DFT results

[DFT-r2SCAN] tetragonal Zn₄Ca₂GeSi₃ (No. 115): mean interband ε2 from 800 to 2500 nm = 18
[r2SCAN+rVV10] rhombohedral Bi₂Au₃K₂Cs (No. 166): hole mass (in the ab plane) = 0.53 m_e, hole mass (along c) = 0.21 m_e
[DFT-HSE06] Ba4GdIr3O12 (C2/m): calculated least direct gap = 0.99 eV
[r2SCAN with spin–orbit coupling] orthorhombic Pt₃Ni₃Cr₂ (No. 47): orbital moments (spins along a, Cr) = 0.072 μB, orbital moments (spins along b, Cr) = 0.049 μB
[DFT-r2SCAN] hexagonal Zn₂Nb (No. 194): states at the Fermi level per eV per atom of its element (Nb 4d) = 0.81, states at the Fermi level per eV per atom of its element (Zn 3d) = 0.012
[DFT-r2SCAN] Sc4TiAl (Cmmm): largest spin moment within a sphere = 1.28 μB
[r2SCAN+rVV10] tetragonal CuTl₂I₂Cl₂ (No. 139): calculated band gap with spin-orbit coupling = 0.00 eV
[DFT-r2SCAN] orthorhombic Al₂Ir₂NiZr₃Mg (No. 38): unscreened plasma energy of free electrons = 3.48 eV, least unscreened plasma energy over polarisations = 2.10 eV, lowest plasmon = 16.51 eV, sunlight absorbed by an opaque piece = 41 %, daylight through a 10 nm film = 20 %, width of hyperbolic range = 0.00 eV
[DFT-r2SCAN] orthorhombic RuV₅Ta₆ (No. 71): site moments (Ru) = 0.03 μB
[DFT-r2SCAN] trigonal PtNaRbH₆ (No. 149): cohesive energy with spin-orbit coupling = 2.72 eV/atom
[DFT-r2SCAN] hexagonal NbSr₃N₃ (No. 176): mean Bader charge (Sr) = 1.42 e, mean Bader charge (Nb) = 1.20 e, mean Bader charge (N) = -1.82 e
[r2SCAN+rVV10] orthorhombic C₁₀H₆Br₂ (No. 62): energy of formation = 0.12 eV/atom
[DFT-r2SCAN] orthorhombic ZnSrS₂ (No. 62): hole mass (along a) = 1.1 m_e, hole mass (along c) = 6.6 m_e, hole mass (along b) = 12 m_e
[DFT-r2SCAN] tetragonal In₂PdIrBa (No. 129): permittivity at 633 nm (ε1) = -6.3, permittivity at 633 nm (ε2) = 17
[DFT-r2SCAN] orthorhombic CrV₂Si (No. 40): permittivity at 633 nm (ε1) = 2.6, permittivity at 633 nm (ε2) = 37
[r2SCAN shifted to the HSE06 gap] tetragonal PdFr₃H₅ (No. 127): refractive index at long wavelengths = 1.88, electronic permittivity = 3.52, refractive index at 589 nm = 1.95, birefringence at long wavelengths = 0.027, birefringence at 589 nm = 0.025, Abbe number = 15
[DFT-r2SCAN] tetragonal NiLaBC (No. 129): states at the Fermi level = 0.24 per eV per atom
[r2SCAN+U] Ba2LaFeO5 (P21/c): electrons per atom (filled shells, Ba 5p) = 5.9, band centre from the valence band top (filled shells, Ba 5p) = -11.03 eV, electrons per atom (filled shells, La 5d) = 1.3, band centre from the valence band top (filled shells, La 5d) = -2.14 eV, electrons per atom (filled shells, La 4f) = 0.3, band centre from the valence band top (filled shells, La 4f) = -1.17 eV
[r2SCAN+rVV10] trigonal PuKCsBr₆ (No. 163): hole mass (in the ab plane) = 11 m_e, hole mass (along c) = 3.6 m_e
[r2SCAN with spin–orbit coupling] Cs6CaCl8 (R-3): valence spin splitting = 0.00 meV, valence spin splitting coefficient α = 0.00 eV Å, conduction spin splitting = 0.00 meV, conduction spin splitting coefficient α = 0.00 eV Å
[r2SCAN+U] monoclinic WYCa₂O₆ (No. 14): sizes of spin moments (with spin-orbit coupling, W) = 0.43 μB, net spin moment (with spin-orbit coupling) = 0.97 μB per formula unit
[r2SCAN+rVV10] monoclinic PdTeSe₄ (No. 12): elastic constant (C44) = 34.6 GPa, elastic constant (C55) = 20.9 GPa, elastic constant (C66) = 16.2 GPa, elastic constant (C15) = -0.9 GPa, elastic constant (C25) = 13.6 GPa, elastic constant (C35) = 16.2 GPa
[r2SCAN+rVV10] monoclinic AuBa₆N₃ (No. 11): volume = 31.4 Å³/atom
[DFT-r2SCAN] tetragonal Mn₂PrBaO₅ (No. 123): Neel temperature without 4f moments = 500 K, mean field temperature without 4f moments = 699 K, Curie Weiss temperature without 4f moments = -71 K, magnon bandwidth = 118 meV, fastest magnon speed = 29 km/s, slowest magnon speed = 19 km/s
[DFT-r2SCAN] orthorhombic SnZn₂Ca₂ (No. 65): field gradient Vzz (Ca) = 0.48 ×10²¹ V/m², field gradient's asymmetry (Ca) = 0.38, quadrupole coupling size (Ca) = 0.473 MHz, highest NQR line (Ca) = 0.100 MHz, field gradient Vzz (Zn) = -5.88 ×10²¹ V/m², field gradient's asymmetry (Zn) = 0.93
[DFT-r2SCAN] monoclinic Nb₄Bi₅AgO₁₈ (No. 8): energy above hull = 10 meV/atom, cohesive energy = 5.35 eV/atom, density = 7.87 g/cm³, formation energy with spin-orbit coupling = -2.004 eV/atom
[DFT-r2SCAN] triclinic Co₂Rb₅O₄ (No. 2): elastic constant (C44) = 10.6 GPa, elastic constant (C55) = 10.1 GPa, elastic constant (C66) = 11.8 GPa, elastic constant (C14) = 1.9 GPa, elastic constant (C15) = -4.6 GPa, elastic constant (C16) = 1.0 GPa
[DFT-r2SCAN] orthorhombic NaZnMoO₅H (No. 62): energy of formation = -1.90 eV/atom
[DFT-r2SCAN] monoclinic Al₃GaSr₃ (No. 12): interband ε2 (0.5 eV) = 32, interband ε2 (0.75 eV) = 27, interband ε2 (1 eV) = 23, interband ε2 (1.25 eV) = 20, interband ε2 (1.5 eV) = 19, interband ε2 (2 eV) = 16
[DFT-r2SCAN] Bi2CuRhO6 (P21/c): net moment = 0.00 μB/atom
[r2SCAN shifted to the HSE06 gap] tetragonal VAg₂TlS₄ (No. 121): refractive index at 589 nm (across c) = 3.13, refractive index at 589 nm (along c) = 2.01
[DFT-r2SCAN] trigonal Zn₂Pd₂Ca₃As₄ (No. 164): mean Bader charge (Ca) = 1.46 e, mean Bader charge (Pd) = -0.64 e, mean Bader charge (Zn) = 0.56 e, mean Bader charge (As) = -1.05 e